Simulation summary

| Compound | Symmetry | System | Method | Remark | Result |
|---|---|---|---|---|---|
| rhombohedral Cd₇Se₃Te₄ | R3m | +3.6% shear strain between [1-100] and [0001] | bond-order (force field) | - | total energy per atom referenced to zero strain 2.079 meV per atom; shearing stress 0.582 GPa |
| tetragonal RbMg₄Sb₃ | P4/mmm | +0.5% uniaxial strain along [001] | PBE0 | - | total energy per atom referenced to zero strain 0.115 meV per atom; tension-positive uniaxial stress 0.155 GPa |
| rhombohedral Mn₃WO₆ | R3̄ | -1.5% uniaxial strain along [11-20] | PET-OMat-S (machine-learned potential) | not the ground state | total energy per atom referenced to zero strain 1.092 meV per atom; tension-positive uniaxial stress -1.828 GPa |
| tetragonal ordered In₄.₅Ga₀.₅Pb | P4/mmm | +1.5% biaxial strain in the (010) plane | r2SCAN | doubtful: the k-mesh, or the interpolation on it, may be too coarse | total energy per atom referenced to zero strain 2.030 meV per atom; average in-plane stress (σ_xx + σ_yy)/2 (tensile > 0) 0.654 GPa |
| Zn₂SiO₄-V | - | -1.5% biaxial strain in the (001) plane | PBEsol | - | total energy per atom referenced to zero strain 4.202 meV per atom; average in-plane stress (σ_xx + σ_yy)/2 (tensile > 0) -4.531 GPa |
| orthorhombic Ge₃SeTe₂ | Pmmn | -1.2% uniaxial strain along [100] | r2SCAN | - | total energy per atom referenced to zero strain 1.084 meV per atom; tension-positive uniaxial stress -1.022 GPa |
| Pt3Al | Pm-3m | +2% biaxial strain in the (111) plane, other dimensions held | PET-MAD-S 1.6 (machine-learned potential) | - | total energy per atom referenced to zero strain 17.46 meV per atom; average in-plane stress (σ_xx + σ_yy)/2 (tensile > 0) 8.959 GPa |
| trigonal Pd₂In₃ | P3̄m1 | +1.2% biaxial strain in the (0001) plane | r2SCAN | doubtful | total energy per atom referenced to zero strain 3.203 meV per atom |